First-principles data

We ran DD-PBE0 on HSE06 geometries on the complex formed by a Mg atom occupying a Ga lattice site and a Ge atom occupying a Ga lattice site ($\mathrm{Mg_{Ga}}$–$\mathrm{Ge_{Ga}}$) in β-gallium(III) oxide (charge +1, spin 1/2, on the Ga site with 4 O at a mean 1.84 Å and the Ga site with 6 O at a mean 2.00 Å, about C1 symmetry, nucleus: O with 3 Ga at 1.91 to 2.04 Å, 2.34 Å from the atom with the most spin) and found that its ¹⁷O Fermi contact term is -72.4 MHz, its ¹⁷O anisotropic hfi parameter (A∥ − a)/2 is -62.1 MHz, its e²qQ/h for ¹⁷O is -2.30 MHz and its spin density integrated over the atom's Voronoi cell is 0.377 electrons.
When Si$_{2}$Cl$_{6}$/PtSi(011) (b < a < c setting, Si-terminated) with 5.1 F/nm² preadsorbed (periodic surface cell of 1.58 square nanometres) is calculated with r2SCAN+rVV10//rev-vdW-DF2 (remark: the same calculation in rev-vdW-DF2 missed its lab check on clean surfaces), the adsorption energy (negative values indicate binding) is -0.53 eV and the change in E$_{ads}$ with respect to the pristine surface (positive = less strongly bound) is 0.04 eV.
We ran r2SCAN ΔSCF on r2SCAN+rVV10 geometries on a C atom (bonded to 3 H and N; one of 4 alike) of intact adsorbed Zr(NEtMe)4 on adsorbate-free CoSi$_{2}$(111) cut to expose an intact Si-Co-Si sandwich layer (at a coverage of 0.91/nm²) (remark: not checked against measurements) and found that its core-level C 1s binding-energy shift (relative to C bonded to 3 H and N in gaseous Zr(NEtMe)4, a mean over 4 such atoms, after adding the adsorbate-free surface's work function) is -0.10 eV, its initial-state part of the C 1s shift (relative to C bonded to 3 H and N in gaseous Zr(NEtMe)4, a mean over 4 such atoms, after adding the adsorbate-free surface's work function) is 1.89 eV and its final-state (screening) part of the C 1s shift (relative to C bonded to 3 H and N in gaseous Zr(NEtMe)4, a mean over 4 such atoms, after adding the adsorbate-free surface's work function) is -1.99 eV.
We ran harmonic transition-state theory on r2SCAN+rVV10//rev-vdW-DF2 on the reaction Ru(Me-amd)2(CO)2* → Ru(Me-amd)(CO)2* + Me-amd* on Ru(10-15) precovered with 17.7 Si per nm² (1.69 nm² cell, Me-amd: N,N'-dimethylacetamidinate) (remark: the same calculation in rev-vdW-DF2 missed its lab check on clean surfaces' barriers; the surface itself rearranges; the layer is metastable; DFT didn't follow the whole path) and found that its log10 of the rate constant of the forward reaction in s⁻¹ at 200 °C is 9.9, its log10 of the rate constant of the forward reaction in s⁻¹ at 300 °C is 10.3, its log10 of the rate constant of the forward reaction in s⁻¹ at 400 °C is 10.5 and its log10 of the fraction of gas-phase collisions with the surface that lead to reaction at 300 °C is 0.0.
When an O atom (bonded to 2 In and 1 Zn; 3.95 Å from the defect) at interstitial H (charge -1; as a hydroxyl; nearest metals In at 2.6 Å, In at 2.7 Å, Ga at 2.7 Å, In at 2.8 Å and In at 3.0 Å) in amorphous In-Ga-Zn-O (In:Ga:Zn = 2:1:2) is calculated with HSE06 on r2SCAN geometries (remark: such values missed their lab check; a learned potential made the glass; it may ionize in a larger cell; metals trap two of the electrons, and in HSE06 such forms are almost never as stable as charge +1; includes a lasting rearrangement of the glass), the NQCC C_Q for ¹⁷O is 5.06 MHz.
We ran binary-encounter-Bethe (BEB) theory on G0W0 levels//ωB97X-D3(BJ) on gaseous SiCl2Br (name: bromodichlorosilyl radical) (remark: not checked against measurements) and found that its total electron-impact ionization cross section at 70 eV is 13.9 Å², its total electron-impact ionization cross section at 100 eV is 13.1 Å², its total electron-impact ionization cross section at 200 eV is 9.84 Å², its total electron-impact ionization cross section at 500 eV is 5.53 Å² and its total electron-impact ionization cross section at 1000 eV is 3.29 Å².
When layered hexagonal GaN co-doped with 16.7 cat% Ca and 16.7 cat% Si, held flat (film constrained in plane to the (0001) net of the wurtzite phase, equibiaxial strain 0%, alloy modeled by one Ga$_{32}$Ca$_{8}$Si$_{8}$N$_{48}$ SQS) is calculated with HSE06 on r2SCAN+rVV10 geometries (remark: not checked against measurements), the total energy difference with respect to the wurtzite-phase film is 507.9 meV per formula unit.
When a Si vacancy near the interface of SiO2 on relaxed Si0.5Ge0.5(001) (8.9 Å into the Si0.5Ge0.5 from interface 2, at a site bonded to 2 Ge + 2 Si, Fermi level at the VBM of Si0.5Ge0.5, against Si) is calculated with HISS (remark: one site in one model; not checked against measurements), the formation energy of the +1 charge state is 4.16 eV, the formation energy of the 0 charge state is 4.21 eV, the formation energy of the -2 charge state is 5.68 eV and the formation energy of the -4 charge state is 8.61 eV.
We ran r2SCAN on r2SCAN+rVV10 geometries on a surface Al atom (bonded to 5 O; 2.4 Å below the adsorbate-free surface's top heavy atom) beside intact adsorbed MeOH on bare amorphous Al2O3 (coverage 0.90 per nm²) (remark: one small patch, and a learned potential made the glass; at best metastable, as a reacted form is lower) and found that its net Bader charge of the aluminum atom in the ground state is 2.50 e and its Bader charge of Al with the core hole (hole charge included) is 2.96 e.
We ran rev-vdW-DF2//r2SCAN+rVV10 on the reaction Hf* + F* + Hdmae(g) → Hf(dmae)* + HF(g) (dmae = 2-dimethylaminoethoxide) at a top Hf atom (originally bonded to 6 F; already out on the surface, 6.3 Å from its lattice site) on fluorinated m-HfO$_{2}$($\bar{1}$11) with 18.3 F/nm² (on a reconstructed surface, cell area 1.31 nm²) (remark: not checked against measurements; the surface has many rebuilt forms, and lower ones may exist; the surface is metastable, as it has a lower form) and found that its ligand-uptake reaction energy is -0.48 eV.
We ran HSE06 ΔSCF on r2SCAN+rVV10 geometries on a surface N atom (bonded to 3 Ga, and to Mg of the adsorbate; level with the adsorbate-free surface's top heavy atom) beside intact adsorbed MgCp2 on bare GaN(10-10) (coverage 1.01 per nm²) (remark: its lab check passed, but had no case like this; partly dissociated, with a bond stretched by over 18%) and found that its N 1s BE (vs. E$_{vac}$ of the adsorbate-free surface, one-point calibration to experiment) is 401.33 eV and its E$_{B}$(N 1s) − E$_{B}$(substrate N 1s) is -0.46 eV.
We ran r2SCAN on an O atom (bonded to 2 Ga and 1 Zn; 3.60 Å from the defect) at an O vacancy (charge +2; the missing O was bonded to 2 Ga; nearest metals Ga at 1.6 Å, Ga at 2.7 Å, Zn at 2.8 Å, Ga at 3.1 Å and In at 3.5 Å) in amorphous In-Ga-Zn-O (In:Ga:Zn = 1:3:2) (remark: such values missed their lab check; a learned potential made the glass; includes a lasting rearrangement of the glass) and found that its NQCC C_Q for ¹⁷O is 4.52 MHz and its electric field gradient asymmetry parameter is 0.50.
When polar orthorhombic (Pca21) ZrO$_{2}$ (film orientation (011), biaxial strain +1%, switching mode uniform, path via Pbcm with O through the cation planes) is calculated with r2SCAN+rVV10, the volume per cation site (TS) is 33.39 Å³ and the computed E$_{gap}$ (at the transition state) is 4.5 eV.
When the dissociation of adsorbed Al(CH$_{3}$)$_{3}$F into adsorbed Al(CH$_{3}$)$_{3}$ and F on the C-covered, Al-terminated Al$_{3}$Ta(110) surface (8.6 C nm⁻²) (periodic surface cell of 1.4 square nanometres) is calculated with harmonic transition-state theory on RPBE//rev-vdW-DF2 (remark: the surface itself rearranges; the layer rearranges into a lower form than its reference; the layer has a lower arrangement that the search missed; counts from the reactant's rearranged layer; may include a further rebuilding of the surface; further bonds break past the saddle), the log10 of the rate constant of the forward reaction in s⁻¹ at 200 °C is 5.1, the log10 of the rate constant of the forward reaction in s⁻¹ at 300 °C is 6.7 and the log10 of the rate constant of the forward reaction in s⁻¹ at 400 °C is 7.9.
We ran r2SCAN on Hf$_{0.5}$Zr$_{0.5}$O$_{2}$ (polar orthorhombic, No. 29) doped with Al on 6.25% of cation sites and Cl on 3.12% of anion sites (no applied stress, random alloy modelled by one Hf$_{15}$Zr$_{15}$Al$_{2}$O$_{62}$Cl$_{2}$ SQS, single-domain, axis convention: 1 the longest axis, 3 parallel to P on the fluorite-referenced branch) (remark: not checked against measurements) and found that its elastic stiffness C$_{44}$ is 84 GPa, its elastic stiffness C$_{55}$ is 55 GPa and its elastic stiffness C$_{66}$ is 101 GPa.
When the complex formed by a P atom occupying a Te lattice site and an As atom occupying a Te lattice site ($\mathrm{P_{Te}}$–$\mathrm{As_{Te}}$) in zinc-blende cadmium telluride (charge +1, Cs symmetry, local vibrational mode: the 3rd highest of 4) is calculated with HSE06 at r2SCAN's lattice, the vibrational wavenumber in the harmonic approximation using a cell with 64 sites and a single k point is 261 cm^-1.
We ran rev-vdW-DF2 on the band of the Ge-H stretch of GeH bonded to three Ge (one mode per cell) beside the reacting site before the step AsH3(g) → AsH2* + H* (at two bonded surface atoms (bare Ge and bare Ge)) on Ge(110) surface with all other sites capped by H (slab model with a cell area of 1.4 nm²) and found that its mean bond length ⟨r⟩ of the stretching bonds is 1.566 angstrom.
When an O atom (neighbours In at 2.09 Å (which has 6 O), In at 2.19 Å (6 O), In at 2.20 Å (6 O), In at 2.30 Å (5 O); 2.88 Å from the defect) at an O vacancy (charge +2; the missing O was bonded to 4 In; nearest metals In at 1.8 Å, In at 2.3 Å, In at 2.5 Å, In at 2.8 Å and Ga at 3.5 Å) in non-crystalline In-Ga oxide of metal composition In:Ga = 2:1 is calculated with r2SCAN with a full core hole (remark: such values missed their lab check; a learned potential made the glass; includes a lasting rearrangement of the glass), the shift in the O K-edge absorption threshold with respect to the same atom without the defect is 0.04 eV and the O K-edge XAS centroid shift vs. the same atom in the defect-free structure is -0.15 eV.
We ran r2SCAN ΔSCF on r2SCAN+rVV10 geometries on a surface Ta atom (bonded to 10 Ta, and to Al of the adsorbate; level with the adsorbate-free surface's top heavy atom) beside the adsorbed product of the step AlCl3 → AlCl2* + Cl* on uncovered (110) face of tantalum (at a coverage of 0.81/nm²) (remark: its lab check passed, but had no case like this; the product may have lower forms) and found that its Ta 4f7/2 binding energy (referenced to the Fermi level, calibrated to one measured line) is 21.73 eV, its E$_{B}$(Ta 4f7/2) − E$_{B}$(substrate Ta 4f7/2) is 0.16 eV, its Ta 4f7/2 initial-state shift vs. the substrate line is 0.20 eV and its final-state term of ΔE$_{B}$(Ta 4f7/2) relative to the substrate peak is -0.04 eV.
We ran ωB97M-V/SMD//B3LYP-D4 on the reaction of H$_{3}$PO$_{4}$ with Sn(OH)$_{3}$–OSn(OH)$_{3}$ (model compound for SnO$_{2}$) that cleaves the Sn–O linkage in aqueous solution (no further explicit solvent waters, etchant at 1 M, metal binds the new group first) (remark: this method missed its lab check; includes the metal's uptake of water; the metal may hold too few waters; forms with a further bridge, which can be much lower, were left out) and found that its electronic energy of the entrance-channel complex relative to the separated-reactant asymptote is -73.5 kJ/mol, its ΔE$_{el}$(separated reactants → TS1, Sn–O formation + H transfer) is -62.8 kJ/mol, its first-intermediate electronic energy (after the metal binds a new group other than water, before bond cleavage) referenced to the reactants at infinite separation is -119.2 kJ/mol, its electronic energy of transition state 2 with respect to the isolated reactants, Sn-O formation and H transfer is -78.0 kJ/mol, its E$_{el}$(INT2) − E$_{el}$(separated reactants) with the bond intact and a new non-H2O ligand on the metal is -114.6 kJ/mol and its relative electronic energy of TS3 (Sn-O scission, separated reactants set to zero) is -95.4 kJ/mol.
When the surface reaction CH$_{3}$OH_ads → CH$_{3}$O_ads + H_ads on Mo(321) with 10.8 × 10¹⁴ cm⁻² of preadsorbed F (periodic surface cell of 1.11 square nanometres) is calculated with rev-vdW-DF2, the O-H separation at the saddle point for the dissociating bond is 1.29 angstrom, the modulus of the imaginary harmonic frequency of the transition structure on a rigid slab is 1335 cm^-1, the net charge on the adsorbate at the saddle point (Bader partitioning) is -0.32 e and the zero-point vibrational energy correction to the forward reaction barrier is -0.22 eV.
When a free-standing (0001) film of 7 cation layers cut from wurtzite (P63mc) ZnO (2×2 cell, with 2 × (OH⁻ added on the positive face and H⁺ added on the negative face) per 36 Å² cell) is calculated with one-shot HSE06 on r2SCAN+rVV10 orbitals and geometries (remark: not checked against measurements; sensitive to the arrangement of H; the k-mesh can miss a band edge), the depth of the bulk conduction band minimum below the vacuum level of the positive polar face is 2.85 eV and the bulk-referenced electron affinity (negative polarization face) is 3.27 eV.
We ran RPBE//rev-vdW-DF2 on OH on Cp-precovered Ir(111) (1.9 Cp/nm²) (periodic surface cell of 1.61 square nanometres) (remark: the same calculation in rev-vdW-DF2 missed its lab check on clean surfaces; the layer has a lower arrangement that the search missed; the clean surface's cell may differ in width) and found that its change in E$_{ads}$ with respect to the pristine surface (positive = less strongly bound) is -0.07 eV.
When HCN on Al/Cu-terminated η2-CuAl(001) (axis setting b < c < a) is calculated with RPBE//rev-vdW-DF2 (remark: the same calculation in rev-vdW-DF2 missed its lab check), the adsorption energy (negative values indicate binding) is -0.89 eV and the formation energy (gas-phase references: CH$_{4}$, NH$_{3}$, H$_{2}$) is 2.31 eV.